PaYO$_{4}$ (1 1 0) surface (space group I4$_{1}$/amd), 7.5 Å film; optB86b-vdW; calculated direct band gap: 2.967 eV
SiO2, (100) film, about 8 Å thick, with S for the outermost O; PBE+D3(BJ); calculated direct band gap: 1.476 eV